{"compound": "Sn substituting for Ni at the (110) twin boundary in MnP-type NiSi", "system": "substituting for Ni 2.9 Å from the boundary plane, one solute atom per 0.68 nm²", "method": "r2SCAN", "remark": "not checked against measurements", "energy change on moving the solute from a substitutional site in bulk NiSi to the segregation site [eV]": -0.18}